Computed values

4H-silicon carbide (P63mc), Nb_Si, 4H polytype, charge 0, spin 1/2, on the quasi-cubic site of Si, about C1 symmetry, nucleus: Si with 4 C at 1.86 to 1.89 Å, 3.21 Å from the atom with the most spin by DD-PBE0 on HSE06 geometries (remark: not fully relaxed) -> net spin on the atom (in its Voronoi cell) 0.020 electrons
HfO2 (Pca21), W on Hf's site, charge 0, spin 1, about C1 symmetry, nucleus: W with 7 O at 2.04 to 2.25 Å, part of the defect and with the most spin by r²SCAN on HSE06 geometries (remark: the electron may be partly the host's own) -> net spin on the atom (in its Voronoi cell) 1.490 electrons
diamond cubic Si (Fd-3m), Au on Si's site next to interstitial vanadium (V, which isn't a vacancy), charge 0, spin 1, about C3v symmetry, nucleus: Si with 3 Si at 2.32 to 2.33 Å and 1 Au at 2.34 Å, 4.92 Å from the atom with the most spin by HSE06 -> net spin on the atom (in its Voronoi cell) -0.134 electrons, net s spin on the atom (in its PAW sphere) -0.005 electrons, net p spin on the atom (in its PAW sphere) -0.050 electrons, net d spin on the atom (in its PAW sphere) -0.002 electrons